First-principles data

compound	system	functional	remark	Rh 3d5/2 core-level binding energy relative to EF (calibrated against one experimental peak) [eV]	Rh 3d5/2 core-level shift with respect to the substrate line [eV]
clean Rh(111)	surface Rh atom (bonded to 9 Rh, and to C of the adsorbate; 0.2 Å above the adsorbate-free surface's top heavy atom; one of 2 alike) beside the adsorbed product of the step ZnEt* → Zn* + Et* (earlier: ZnEt2 dissociates at its bond to Et), coverage 1.01 per nm²	PBEsol ΔSCF on r2SCAN+rVV10 geometries	its lab check passed, but had no case like this; the product may have lower forms	307.05	-0.17